DFT results

surface reaction PtF6(ads) + Si(CH3)3(ads) → PtF5(ads) + SiF(CH3)3(ads) on Pt(111) / r2SCAN+rVV10//rev-vdW-DF2 (remark: this method puts whole depositions too far uphill) / reaction energy E_rxn, non-interacting separate adsorbates: -1.23 eV
GaN(0001) with three Cl for every four top Ga atoms, ligand transfer Cl* + H(Me2amd) → Me2amd* + HCl (Me2amd = N,N'-dimethylacetamidinate), which hands Me2amd to a top Ga atom (originally bonded to 3 N and 2 Cl), 1.05 nm² cell / r2SCAN+rVV10 (remark: this method missed its lab check on barriers; a higher saddle may lie on the way; a lower path may exist; includes a rearrangement after desorption; the polar slab has an unscreened field; the saddle may be that of another motion) / effective activation energy Ea,eff (largest uphill climb from any state to a later one, desorption included): 1.53 eV